Calculated properties

Within DFT (PBE), orthorhombic ScInAlN3 (Imm2, no. 44) is found to have a formation energy of -0.80 eV per atom.